Simulation summary

crystal	symmetry	theory	V/N [Å3/atom]
Ca2ZnSi	Amm2, #38	r2SCAN-L	25